Simulation summary

* W3Ni (111) surface [Pm-3m], t_film = 6.7 Å: PBEsol calculated band-gap energy 0.00 eV
* Ti2Ag, film, in (001) orientation,, around 12 Å in thickness: r2SCAN calculated band-gap energy 0.00 eV
* zinc-blende SiGe (110) surface, H-capped slab of thickness 7.9 Å: PBE calculated band-gap energy 1.37 eV [experiment: Si0.5Ge0.5 (alloy, amorphous): optical gap = 1.43 eV (film, hydrogenated a-Si,Ge:H, about 50 at.% Ge, magnetron sputtered, Tauc plot)]
* Sb2Te3 [R-3m], sheet, 2 layers: LDA calculated band-gap energy 0.34 eV [experiment: bulk Sb2Te3 (rhombohedral, R-3m): band gap = 0.3 eV]
* InGa2Al2P5 [Imm2], (100) surface, 3.9 Å film: SCAN calculated band-gap energy 2.00 eV
* Li2SbNbO6 (010) surface [Amm2], t_film = 6.6 Å: PBEsol calculated band-gap energy 2.28 eV
* AlIr [R-3m]: r2SCAN calculated band-gap energy 0.00 eV
* SnPtSe4 [P2/m]: rVV10 calculated band-gap energy 0.00 eV
* CoNiTi2O6 [R3]: HSE03 (remark: not the ground state) calculated band-gap energy 3.26 eV
* cubic BAs (110) surface, t_film = 15.2 Å: r2SCAN calculated band-gap energy 0.52 eV [experiment: BAs (cubic, F-43m): band gap = 2.1 eV (single crystal, (110) face, approximate, interior of cleaved surface, p-type, possible tip-induced band bending, scanning tunnelling spectroscopy)]
* ZrGeO4 (001) surface [I4_1/a], t_film = 7.9 Å: PBEsol calculated band-gap energy 3.92 eV
* Pd2HgCoO4 [C2/m]: PBE calculated band-gap energy 0.00 eV
* 4H-Ge (0001) surface [P6_3/mmc], H-capped slab of thickness 20.0 Å: r2SCAN calculated band-gap energy 0.23 eV
* MgHgS2 [R3m]: HSE06@PBE calculated band-gap energy 1.64 eV
* Si2CGe (11-20) surface [P3m1], t_film = 3.5 Å: LDA calculated band-gap energy 0.63 eV
* TaNbS4, sheet: r2SCAN calculated band-gap energy 0.00 eV